## (100)-oriented MnRh₂Sb surface (I4/mmm, no. 139), d_slab = 6.1 Å
GGA-PBEsol results
theoretical E_gap: 0.00 eV

## (11-20)-oriented KYO₂ surface (P6₃/mmc, no. 194), d_slab = 3.4 Å
r²SCAN results
theoretical E_gap: 2.96 eV

## (100)-oriented Zn₄O₃S surface (I-42m, no. 121), d_slab = 7.2 Å
r²SCAN results
theoretical E_gap: 0.56 eV

## ZrGe3 (Cmcm), (001) surface, 11.5 Å film
DFT-LDA results
theoretical E_gap: 0.00 eV

## (001)-oriented Ba₄AgGe surface (C2/c, no. 15), d_slab = 12.3 Å
HSE results
theoretical E_gap: 0.00 eV

## Bi₂As₂Se₄TeS (P2/m, no. 10)
SCAN0 results
remark: doubtful
theoretical E_gap: 1.25 eV

## Rh₃Cu₇ (C2/m, no. 12)
HSEsol results
theoretical E_gap: 0.00 eV

## (100)-oriented V₄Al₃ surface (I4/mmm, no. 139), d_slab = 4.7 Å
GGA-PBEsol results
theoretical E_gap: 0.00 eV